Compound  Symmetry  Theory  Remark  Result
LaMnAl₁₁  C2/m  r2SCAN  -  mean atomic volume 17 Å3/atom
KIO4  I41/a  r2SCAN  -  K_0 26 GPa
GaIr₂O₆  P321  r2SCAN  -  density 9.95 g/cm3; energy relative to competing phases 74 meV/atom; E_coh 4.94 eV/atom; Fermi-level density of states 0.47 per eV per atom
CoCuSb2  P-3m1  r2SCAN  the magnetic order is undecided  maximum local magnetic moment 0.27 μ_B; magnetisation μ_0M 0.05 T; absolute value of the spin polarization at E_F 19 %; energy of the lowest non-ferromagnetic order relative to the ferromagnetic state 2 meV per magnetic atom